## BeCr$_{12}$GeO$_{21}$ (#148)
r²SCAN+U results
average volume per atom: 10 Å³ per atom

## YFe$_{2}$B$_{2}$ (#139)
GGA-PBE results
average volume per atom: 12 Å³ per atom

## AgBS$_{2}$ (#122)
r²SCAN results
average volume per atom: 16 Å³ per atom

## CaPt$_{3}$Ge$_{2}$ (#74)
r²SCAN results
average volume per atom: 18 Å³ per atom